DFT results

* tetragonal yttrium copper silver silicide (YCuAgSi₂) [I4̄m2, tetragonal]: r²SCAN Si 3p orbital occupancy per atom 3.3, Si 3p-band center vs. EF (occupied states) -3.71 eV
* tetragonal lanthanum palladium silver germanide (La₂Pd₄AgGe₃) [P4̄m2, tetragonal]: r²SCAN worst-axis ρ0λ 19.8 ×10⁻¹⁶ Ω m²
* tetragonal cerium chromium nitride (Ce₃Cr₂N₆) [I4/mmm, tetragonal]: r²SCAN average Ce Bader charge 1.99 e, average Cr Bader charge 1.56 e, average N Bader charge -1.51 e
* orthorhombic Ti-Nb-Ir compound Ti₆NbIr₅ [Immm, orthorhombic]: r²SCAN average Ti Bader charge 1.45 e, average Nb Bader charge -0.12 e, average Ir Bader charge -1.72 e
* LaPtZnGe2 [P4/nmm]: r²SCAN volume-specific absorption cross-section σ_abs/V of a small sphere in H₂O (400–700 nm) 13 μm²/μm³, volume-specific absorption cross-section σ_abs/V of a small sphere in H₂O (700–1350 nm) 6.7 μm²/μm³
* ScNbPd14 [P4/mmm]: r²SCAN nearest-neighbour bond length d(Nb–Pd) 2.74 angstrom, dNN(Pd–Pd) 2.76 angstrom, nearest-neighbour bond length d(Sc–Pd) 2.77 angstrom
* pyrite-type zinc peroxide: r²SCAN bulk-to-shear modulus ratio 2.29, longitudinal elastic wave velocity (vl) 6.82 km/s, S-wave velocity VS 3.58 km/s, average speed of sound 4.01 km/s, Debye temperature 561 K, minimum phonon thermal conductivity 1.7 W/m-K
* triclinic C₁₆H₁₈Cl₂O₂Sn [P1̄, triclinic]: r²SCAN+rVV10 volume 10.6 A^3/atom
* hexagonal niobium cobalt germanide (Nb₂Co₃Ge) [P6₃/mmc, hexagonal]: r²SCAN Nb 4d orbital occupancy per atom 4.4, Nb 4d-band center vs. EF (occupied states) -2.30 eV, Co 3d orbital occupancy per atom 7.7, Co 3d-band center vs. EF (occupied states) -2.97 eV, Ge 4s orbital occupancy per atom 1.3, Ge 4s-band center vs. EF (occupied states) -10.02 eV
* Y2PtCuGa4 [Amm2]: r²SCAN C11 172 GPa, C12 96.4 GPa, C13 44.4 GPa, C22 197 GPa, C23 64.7 GPa, C33 195 GPa
* monoclinic yttrium aluminum sulfide (Y₆AlS₅) [C2/m, monoclinic]: r²SCAN average Bader volume of Y 15.9 Å^3, average Bader volume of Al 32.6 Å^3, average Bader volume of S 27.7 Å^3
* tetragonal Zr-Pd-In compound ZrPd₁₂In₃ [P4/mmm, tetragonal]: r²SCAN reflectivity (450 nm) 56 %, reflectivity (550 nm) 67 %, reflectivity (633 nm) 65 %, reflectivity (650 nm) 64 %